First-principles data

crystal & system & method & result \\
\hline
transition state in the aqueous cleavage of the Si-N bond of Si(OH)3-NHSiH3 (a cluster model of silicon nitride) by water (helped by F⁻) & 3 further explicit waters, etchant at 1 mol/L, direct path with no adduct; at this point: Si-O forms, Si-N breaks and H transfer & B3LYP-D4/C-PCM & Si–N_LG distance (LG: leaving group) 2.383 Å; imaginary frequency (absolute value) 196 cm-1; Si···O distance for the bond being formed 1.772 Å; angle of the bond being formed to the leaving-group bond 172 deg \\
fourth transition state in the aqueous cleavage of the Si-N bond of Si(NH2)3-N(CH3)SiH3 (a cluster model of SiCN) by HF2⁻ & 3 further explicit waters, etchant at 1 mol/L, associative path; at this point: Si-N breaks & B3LYP-D4/C-PCM & Si–N_LG distance (LG: leaving group) 2.560 Å; imaginary frequency (absolute value) 73 cm-1 \\
fourth transition state in the aqueous cleavage of the Si-N bond of Si(NH2)3-NHBH2 (a cluster model of SiBN) by HF with H3O⁺ & 3 further explicit waters, etchant at 1 mol/L, its parts already together, associative path; at this point: Si-F forms & B3LYP-D4/C-PCM & Si–N_LG distance (LG: leaving group) 1.745 Å; imaginary frequency (absolute value) 118 cm-1; Si···F distance for the bond being formed 2.667 Å; angle of the bond being formed to the leaving-group bond 168 deg \\
gaseous Si(NMe2)3(OCH2CF3) & - & PBE0-D3(BJ) & r(Si-N) between the central atom and the ligand 1.710 Å; r(Si-O) between the central atom and the ligand 1.663 Å; intrinsic atomic orbital partial charge on the central silicon 1.56 e; central-atom Si charge from Bader charge analysis 3.18 e \\
the fourth transition state in the aqueous cleavage of the Si-N bond of Si(NH2)3-N(SiH3)2 (a cluster model of silicon nitride) by HF with HCl & 3 further explicit waters, etchant at 1 mol/L, its parts already together, associative path; at this point: Si-F forms & B3LYP-D4/C-PCM & Si–N_LG distance (LG: leaving group) 1.742 Å; imaginary frequency (absolute value) 118 cm-1; Si···F distance for the bond being formed 2.615 Å; angle of the bond being formed to the leaving-group bond 174 deg \\
first intermediate in the aqueous cleavage of the Si-N bond of Si(OPO(OH)2)(OH)2-NHSiH3 (a cluster model of nitride in phosphoric acid) by water & 3 further explicit waters, in pure water, associative path; at this point: adduct & B3LYP-D4/C-PCM & Si–N_LG distance (LG: leaving group) 1.933 Å \\
2nd intermediate of Si-N scission in SiCN wet etching (etchant HF, water solvent, cluster model Si(NH$_2$)$_3$-N(CH$_3$)SiH$_3$) & 3 further explicit waters, etchant at 1 mol/L, associative path; at this point: adduct & B3LYP-D4/C-PCM & Si–N_LG distance (LG: leaving group) 1.865 Å; length of the new Si-F bond 1.718 Å; angle θ between the newly formed bond and the bond to the leaving group (LG) 90 deg \\
first-formed intermediate of the aqueous etch step in which H2O, with the help of H$_3$PO$_4$, breaks the Si-N bond of Si(NH$_2$)$_2$F-NH$_2$ (a cluster representing silicon nitride) & 3 further explicit waters, etchant at 1 mol/L, associative path; at this point: adduct & B3LYP-D4/C-PCM & Si–N_LG distance (LG: leaving group) 1.964 Å; length of the new Si-O bond 1.757 Å; angle θ between the newly formed bond and the bond to the leaving group (LG) 87 deg \\